We ran DD-PBE0 on HSE06 geometries on Mn on Ga's site next to Sc on Ga's site in wurtzite GaN in P63mc (charge +2, spin 1, about Cs symmetry, nucleus: Ga with 4 N at 1.92 to 2.04 Å, 3.18 Å from the atom with the most spin, mean of 2 alike) and found that its quadrupole coupling eQVzz/h of ⁶⁹Ga is 31.1 MHz and its net spin on the atom (in its Voronoi cell) is 0.008 electrons.
We ran DD-PBE0 on HSE06 geometries on the C_O-Sn_Ga complex in monoclinic Ga2O3 (charge 0, spin 1/2, on the Ga site with 6 O at a mean 2.00 Å and the O site with 3 Ga at a mean 1.87 Å, about Cs symmetry, nucleus: Ga with 3 O at 1.86 to 1.89 Å and 1 C at 1.87 Å, 1.87 Å from the atom with the most spin, mean of 2 alike) (remark: this charge is never the stable one) and found that its quadrupole coupling eQVzz/h of ⁶⁹Ga is -39.4 MHz and its net spin on the atom (in its Voronoi cell) is 0.011 electrons.